Compound  Symmetry  Theory  Volume [Å³ per atom]
AgPd3Se6  R3  DFT-r2SCAN  21